Calculated properties

crystal; theory; remark; result
gas-phase reaction of RuCl4 with HCl giving the oxidative-addition product RuHCl5; r2SCAN-D4 on a saddle from the learned potential OrbMol-v2; "not checked against measurements; DFT didn't confirm this saddle; a ground state's spin is unsure"; transition-state electronic energy relative to the separated reactants (triplet path) 130.3 kJ/mol
reaction of CrO2Cl2 with SiH2Cl2 to form CrO2(SiHCl2)Cl and HCl in the gas phase; r2SCAN-D4 on a saddle from the learned potential OrbMol-v2; "not checked against measurements; DFT didn't confirm this saddle"; transition-state electronic energy relative to the separated reactants (singlet path) 129.7 kJ/mol